| Crystal | System | Functional | Remark | Highest filled level relative to the wurtzite film's (aligned at the anions) [eV] | Lowest empty level relative to the wurtzite film's (aligned at the anions) [eV] |
|---|---|---|---|---|---|
| layered hexagonal (held flat) AlN with Sc on 33.3% of the cation sites | clamped to the wurtzite phase's (0001) plane at 0% biaxial strain, one quasi-random Al32Sc16N48 cell | HSE06 on r2SCAN+rVV10 geometries | not checked against measurements | 1.46 | -0.63 |
| layered hexagonal AlN doped with 50 cat% Sc, held flat | film constrained in plane to the (0001) net of the wurtzite phase, equibiaxial strain +2%, alloy modeled by one Al24Sc24N48 SQS | HSE06 on r2SCAN+rVV10 geometries | not checked against measurements | 0.39 | -0.19 |
| layered hexagonal AlN doped with 16.7 cat% Sc, held flat | film constrained in plane to the (0001) net of the wurtzite phase, equibiaxial strain +3%, alloy modeled by one Al40Sc8N48 SQS | HSE06 on r2SCAN+rVV10 geometries | not checked against measurements | 1.02 | -0.26 |
| layered hexagonal Al0.75Sc0.25N doped with 16.7 cat% La, held flat | film constrained in plane to the (0001) net of the wurtzite phase, equibiaxial strain -1%, alloy modeled by one Al28Sc12La8N48 SQS | HSE06 on r2SCAN+rVV10 geometries | not checked against measurements | 0.31 | -0.08 |
| layered hexagonal GaN doped with 33.3 cat% Sc, held flat | film constrained in plane to the (0001) net of the wurtzite phase, equibiaxial strain -2%, alloy modeled by one Ga32Sc16N48 SQS | HSE06 on r2SCAN+rVV10 geometries | not checked against measurements | 0.71 | 0.22 |
| layered hexagonal (held flat) GaN with Y on 33.3% of the cation sites | clamped to the wurtzite phase's (0001) plane at 0% biaxial strain, one quasi-random Ga32Y16N48 cell | HSE06 on r2SCAN+rVV10 geometries | not checked against measurements | 0.48 | 0.08 |
| layered hexagonal (held flat) GaN with Sc on 41.7% of the cation sites | clamped to the wurtzite phase's (0001) plane at -2% biaxial strain, one quasi-random Ga28Sc20N48 cell | HSE06 on r2SCAN+rVV10 geometries | not checked against measurements | 0.87 | 0.13 |
| layered hexagonal ZnO doped with 33.3 cat% Mg, held flat | film constrained in plane to the (0001) net of the wurtzite phase, equibiaxial strain -1%, alloy modeled by one Zn32Mg16O48 SQS | HSE06 on r2SCAN+rVV10 geometries | not checked against measurements | 0.06 | 0.50 |
| layered hexagonal AlN doped with 41.7 cat% Sc, held flat | film constrained in plane to the (0001) net of the wurtzite phase, equibiaxial strain -3%, alloy modeled by one Al28Sc20N48 SQS | HSE06 on r2SCAN+rVV10 geometries | not checked against measurements | 1.50 | -0.86 |
| layered hexagonal AlN doped with 8.33 cat% La, held flat | film constrained in plane to the (0001) net of the wurtzite phase, equibiaxial strain -1%, alloy modeled by one Al44La4N48 SQS | HSE06 on r2SCAN+rVV10 geometries | not checked against measurements | 0.38 | -0.06 |
| layered hexagonal GaN doped with 8.33 cat% Lu, held flat | film constrained in plane to the (0001) net of the wurtzite phase, equibiaxial strain 0%, alloy modeled by one Ga44Lu4N48 SQS | HSE06 on r2SCAN+rVV10 geometries | not checked against measurements | 0.37 | 0.20 |
| layered hexagonal GaN doped with 16.7 cat% Gd, held flat | film constrained in plane to the (0001) net of the wurtzite phase, equibiaxial strain -2%, alloy modeled by one Ga40Gd8N48 SQS | HSE06 on r2SCAN+rVV10 geometries | not checked against measurements; 4f levels left out | 0.15 | -0.39 |
| layered hexagonal (held flat) AlN with B on 4.17% of the cation sites | clamped to the wurtzite phase's (0001) plane at -3% biaxial strain, one quasi-random Al46B2N48 cell | HSE06 on r2SCAN+rVV10 geometries | not checked against measurements | 1.01 | 0.12 |
| layered hexagonal (held flat) AlN with Gd on 8.33% of the cation sites | clamped to the wurtzite phase's (0001) plane at 0% biaxial strain, one quasi-random Al44Gd4N48 cell | HSE06 on r2SCAN+rVV10 geometries | not checked against measurements; 4f levels left out | 1.16 | -0.07 |
| layered hexagonal GaN doped with 50 cat% Sc, held flat | film constrained in plane to the (0001) net of the wurtzite phase, equibiaxial strain +1%, alloy modeled by one Ga24Sc24N48 SQS | HSE06 on r2SCAN+rVV10 geometries | not checked against measurements | 0.74 | -0.41 |
| layered hexagonal Al0.75Sc0.25N doped with 8.33 cat% B, held flat | film constrained in plane to the (0001) net of the wurtzite phase, equibiaxial strain -1%, alloy modeled by one Al32Sc12B4N48 SQS | HSE06 on r2SCAN+rVV10 geometries | not checked against measurements | 0.18 | -0.21 |
| layered hexagonal Al0.67Sc0.33N doped with 16.7 cat% Ga, held flat | film constrained in plane to the (0001) net of the wurtzite phase, equibiaxial strain +2%, alloy modeled by one Al24Sc16Ga8N48 SQS | HSE06 on r2SCAN+rVV10 geometries | not checked against measurements | 1.00 | -0.35 |
| layered hexagonal GaN doped with 16.7 cat% B, held flat | film constrained in plane to the (0001) net of the wurtzite phase, equibiaxial strain +3%, alloy modeled by one Ga40B8N48 SQS | HSE06 on r2SCAN+rVV10 geometries | not checked against measurements | 0.24 | -0.13 |
| layered hexagonal Al0.67Sc0.33N doped with 8.33 cat% B, held flat | film constrained in plane to the (0001) net of the wurtzite phase, equibiaxial strain +1%, alloy modeled by one Al28Sc16B4N48 SQS | HSE06 on r2SCAN+rVV10 geometries | not checked against measurements | 0.61 | -0.27 |